DFT results

monoclinic RhV [P2/m, #10], biaxially strained by +1% in the (001) plane; PET-OMat-S (machine-learned potential); lowest optical phonon at the zone centre (negative if imaginary): 109.4 cm⁻¹
trigonal Pt2S2Se4Ti [P3m1, #156], biaxially strained by -1.5% in the (0001) plane; r²SCAN+D3(BJ); lowest optical phonon at the zone centre (negative if imaginary): 24.57 cm⁻¹
tetragonal Ag2PbS4Zn [I-4, #82], (001)-plane biaxial strain: -1.5%, cell clamped out of plane; PBEsol; lowest optical phonon at the zone centre (negative if imaginary): 26.49 cm⁻¹
rhombohedral ordered In0.2Ga0.8P0.2As0.8 [R3m, #160], biaxially strained by -0.75% in the (0001) plane; r²SCAN; lowest optical phonon at the zone centre (negative if imaginary): 39.51 cm⁻¹
cubic NbPRu [F-43m, #216]; PBEsol; lowest optical phonon at the zone centre (negative if imaginary): 247.0 cm⁻¹; mean lattice thermal conductivity at 300 K: 34.96 W/(m K); mean lattice thermal conductivity at 300 K with a single isotope of each element: 36.88 W/(m K)
hexagonal LuN2V [P63/mmc, #194], lattice parameters set to LuNbN2 values; PBEsol; lowest optical phonon at the zone centre (negative if imaginary): 64.43 cm⁻¹
zinc-blende mercury telluride, (001)-plane biaxial strain: -4.5%, cell clamped out of plane; r²SCAN; lowest optical phonon at the zone centre (negative if imaginary): 122.2 cm⁻¹
tetragonal O4SnTi [I41/amd, #141]; HSE06; lowest optical phonon at the zone centre (negative if imaginary): -135.7 cm⁻¹
ZrSi2-type hafnium digermanide; r²SCAN; lowest optical phonon at the zone centre (negative if imaginary): 77.55 cm⁻¹
tetragonal ordered Cd0.5Zn0.5SnAs2 [I-4, #82]; MACE-MPA-0 (machine-learned potential); lowest optical phonon at the zone centre (negative if imaginary): 45.73 cm⁻¹
LuNi2Si2 [I4/mmm], +2% uniaxial strain along [100]; r²SCAN; lowest optical phonon at the zone centre (negative if imaginary): 133.1 cm⁻¹
monoclinic B2MgS3Se [Cm, #8], biaxially strained by +1.5% in the (100) plane; PBEsol; lowest optical phonon at the zone centre (negative if imaginary): 66.52 cm⁻¹
hexagonal FrScSe2 [P63/mmc, #194]; r²SCAN; lowest optical phonon at the zone centre (negative if imaginary): 35.33 cm⁻¹; mean electronic relative permittivity: 6.071; long-wavelength refractive index (mean over directions): 2.464; birefringence (extraordinary less ordinary index): -0.207
RbScTe2 [R-3m], +1% uniaxial strain along [1-100], other dimensions held; r²SCAN; lowest optical phonon at the zone centre (negative if imaginary): 66.27 cm⁻¹; mean electronic relative permittivity: 6.837; long-wavelength refractive index (mean over directions): 2.615
hexagonal AsAuLi2 [P63/mmc, #194]; HSE06; lowest optical phonon at the zone centre (negative if imaginary): 18.03 cm⁻¹
rhombohedral ordered Cd0.4Hg0.2Zn0.4Te [R3m, #160]; PBEsol; lowest optical phonon at the zone centre (negative if imaginary): 20.06 cm⁻¹; lattice thermal conductivity across the c axis at 300 K: 2.741 W/(m K)